PBEsol ΔSCF on r2SCAN+rVV10 geometries run on β-Si3N4(0001) (6.0 NH2/nm², 6.0 NH/nm²), surface N atom (bonded to H and Si, and to Si of the adsorbate; donating an H bond to N; level with the adsorbate-free surface's top heavy atom) beside the adsorbed product of the step N-H* + SiH2Cl2 → N-SiH2Cl* + HCl, at a coverage of 0.67/nm² (remark: its lab check passed, but had no case like this; the product may have lower forms) finished: N 1s core-electron binding energy (CEBE) from the adsorbate-free substrate's vacuum level on a scale anchored to one measured line = 401.72 eV, N 1s relative binding energy (substrate line set to zero) = 1.17 eV
PBEsol ΔSCF on r2SCAN+rVV10 geometries run on clean Si(100)-p(2×2) with buckled dimers, N atom (in C2H6N; bonded to 2 C, and to Si of the surface) of reacted Sn(NMe2)4 (split into C6H18N3Sn (on Si) and C2H6N (on Si)), at a coverage of 0.85/nm² (remark: its lab check passed, but had no case like this; other products may be lower) finished: N 1s core-electron binding energy (CEBE) from the adsorbate-free substrate's vacuum level on a scale anchored to one measured line = 403.55 eV
PBEsol ΔSCF on r2SCAN+rVV10 geometries run on Ru(0001), with a full layer of H in fcc hollows, N atom (bonded to 2 C and Hf; N-C 1.45 Å, N-Hf 2.14 Å) of intact adsorbed Hf(NMe2)4, coverage 0.99 per nm² (remark: its lab check passed, but had no case like this; partly dissociated, with a bond stretched by over 18%; a bond of the surface opens) finished: N 1s XPS peak position on a Fermi-referenced binding-energy scale calibrated with one measured line = 397.45 eV
PBEsol ΔSCF on r2SCAN+rVV10 geometries run on α-cristobalite SiO2(101) surface with 2.4 OSi(CH3)3 and 2.4 OH groups per nm², N atom (in N2O; bonded to N and O) of reacted N2O (turned into CH3N2O (with CH3 from the slab, on Si)), at a coverage of 0.61/nm² (remark: its lab check passed, but had no case like this; one of several forms of this termination; other products may be lower) finished: N 1s core-electron binding energy (CEBE) from the adsorbate-free substrate's vacuum level on a scale anchored to one measured line = 406.75 eV
PBEsol ΔSCF on r2SCAN+rVV10 geometries run on hydroxylated monoclinic HfO2(-111) surface (2.3 terminal OH/nm², 2.3 bridging OH/nm²), N atom (bonded to 2 C and Si, and to Hf of the surface) of intact adsorbed trimethyl(pyrrolidino)silane, at a coverage of 0.76/nm² (remark: its lab check passed, but had no case like this) finished: N 1s core-electron binding energy (CEBE) from the adsorbate-free substrate's vacuum level on a scale anchored to one measured line = 404.04 eV
r2SCAN ΔSCF on r2SCAN+rVV10 geometries run on bare, unpassivated (100) TiN, surface N atom (bonded to 5 Ti, and to Zr of the adsorbate; 0.2 Å above the adsorbate-free surface's top heavy atom) beside intact adsorbed ZrCp(NMe2)3, at a coverage of 0.86/nm² (remark: its lab check passed, but had no case like this) finished: N 1s XPS peak position on a Fermi-referenced binding-energy scale calibrated with one measured line = 397.32 eV, N 1s relative binding energy (substrate line set to zero) = 0.11 eV, initial-state contribution to the substrate-referenced nitrogen 1s binding-energy shift = 0.19 eV, final-state contribution to the N 1s core-level shift relative to the substrate peak = -0.08 eV
RPBE ΔSCF on r2SCAN+rVV10 geometries run on bare W(110), N atom (bonded to N, and to 3 W of the surface; one of 2 alike) of intact adsorbed N2, coverage 0.88 per nm² (remark: its lab check passed, but had no case like this) finished: N 1s XPS peak position on a Fermi-referenced binding-energy scale calibrated with one measured line = 398.57 eV
PBEsol ΔSCF on r2SCAN+rVV10 geometries run on AlN (10-10) face with all top aluminum sites singly occupied by NH2 and all top nitrogen sites singly occupied by hydrogen, N atom (in C6H18HfN3; bonded to 2 C and Hf; one of 3 alike) of the adsorbed product of the step N-H* + Hf(NMe2)4 → N-Hf(NMe2)3* + HNMe2, at a coverage of 1.08/nm² (remark: its lab check passed, but had no case like this; the product may have lower forms) finished: N 1s core-electron binding energy (CEBE) from the adsorbate-free substrate's vacuum level on a scale anchored to one measured line = 401.52 eV, N 1s relative binding energy (substrate line set to zero) = 0.57 eV
PBEsol ΔSCF on r2SCAN+rVV10 geometries run on clean Mo(110) surface, N atom (bonded to 2 C and Ta, and to Mo of the surface; one of 3 alike) of intact adsorbed Ta(NMe2)5, at a coverage of 0.89/nm² (remark: its lab check passed, but had no case like this; partly dissociated, with a bond stretched by over 18%; at best metastable, as a reacted form is lower) finished: N 1s XPS peak position on a Fermi-referenced binding-energy scale calibrated with one measured line = 398.70 eV